MACE-MPA-0 (machine-learned potential) run on Mg2CdZnO4 (Amm2) finished: volume = 14.0 Å³/atom
HSE06@PBE run on CdZnW2O8 (P2), +3% uniaxial deformation along [010], cell otherwise fixed finished: calculated direct band gap = 4.768 eV